Simulation summary

PBE predicts that the tetragonal SiSe2(110) surface (#122) (6.3 Å thin film) has an ionisation energy of 6.12 eV. LAK predicts that the (11-20) surface of In2GaAl2P5 (R3m) (6.0 Å film) has an ionisation energy of 5.76 eV. r2SCANh predicts that a sheet of ZrSSe (Cm) (2 layers) (remark: doubtful) has an ionisation energy of 6.67 eV. PBE gives the rhombohedral BeSnAs2(11-20) surface (#160) (4.0 Å thin film) an ionisation energy of 5.19 eV. PBEsol gives the (010) surface of Cu2InAlO4 (C2/m) (7.6 Å film) an ionisation energy of 4.60 eV. PBE gives the rhombohedral PbSnSeTe(11-20) surface (#160) (8.7 Å thin film) an ionisation energy of 4.57 eV. PBE+D3(BJ) predicts that a nanosheet of monoclinic BiBr3 (#12) (2-layer stack) has an ionisation energy of 7.09 eV. r2SCAN predicts that the (11-20) surface of BaAgAs (P63/mmc) (6.8 Å film) has an ionisation energy of 3.66 eV. HSE06@PBE gives the (11-20) surface of MgZnSSe (P3m1) (4.0 Å film) an ionisation energy of 7.03 eV. HSE06@PBE gives the orthorhombic ordered Ge0.5Si0.5O2(100) surface (#31) (4.2 Å thin film) an ionisation energy of 8.56 eV. r2SCAN predicts that the orthorhombic ZrO2(001) surface (#62) (14.5 Å thin film) has an ionisation energy of 6.40 eV. PBEsol+D3 gives the (11-20) surface of GaAlSb2 (R3m) (8.8 Å film) an ionisation energy of 4.63 eV.